Crystal	Case	Functional	Remark	net atomic charge on the attacked Sn (Bader) [e]	Leaving O Bader charge [e]	Atoms-in-molecules (AIM) net charge of the molecule's nitrogen [e]	Bader charge of the transferred hydrogen [e]
glassy ZnSnO3	reaction Sn-O + NH3 → Sn-NH2 + H-O of one molecule with one Sn-O bond, barrier top at a typical 2.03 Å bond, attacked Sn 6-fold coordinated by O, leaving O bound to 1 Zn and 2 Sn at 106° and 128° to the bond	r2SCAN+rVV10	a learned potential made the glass; other bonds change too; a higher saddle may lie on the way	2.48	-1.32	-1.39	0.63